We ran LDA on neutral Va_Si (10-fold site) in orthorhombic Co1 Ge2 Ni3 Si2 (Amm2, no. 38) (supercell size: 32 atoms) and found that its density of states within about 0.4 eV of the Fermi level is 0.462 states/eV per atom.
We ran r²SCAN on neutral In_i in monoclinic In1 S4 Sc6 (P21/m, no. 11) (supercell size: 44 atoms) and found that its density of states within about 0.4 eV of the Fermi level is 0.555 states/eV per atom.
We ran r2SCAN+SOC on hexagonal Ag3 Pd1 (P63/mmc, no. 194) and found that its density of states within about 0.4 eV of the Fermi level is 0.268 states/eV per atom.
We ran HISS on monoclinic Fe1 Ir1 Pt6 (C2/m, no. 12) and found that its density of states within about 0.4 eV of the Fermi level is 0.410 states/eV per atom, its spin polarisation near the Fermi level is -4.92 % and its largest spin moment on one atom is 3.887 μB.
We ran GGA-PBEsol on trigonal Cr1 Se4 Ta2 Te2 (P3m1, no. 156) (remark: not the ground state; doubtful) and found that its density of states within about 0.4 eV of the Fermi level is 0.642 states/eV per atom.
We ran SCAN+rVV10 on Se_N in hexagonal tricobalt nitride (P6322, no. 182) (1/6 substitution) and found that its density of states within about 0.4 eV of the Fermi level is 0.678 states/eV per atom, its spin polarisation near the Fermi level is -37.56 %, its net spin moment of the cell is 21.26 μB and its largest spin moment on one atom is 1.276 μB.
When orthorhombic Ca1 Ge1 Pt1 (Imm2, no. 44) is calculated with r²SCAN, the density of states within about 0.4 eV of the Fermi level is 0.348 states/eV per atom.
We ran SG4 on Fe_Pd in tetragonal ordered TiPdNiIn0.5Al0.5 (P-4m2, no. 115) (1/8 substitution) and found that its density of states within about 0.4 eV of the Fermi level is 0.780 states/eV per atom.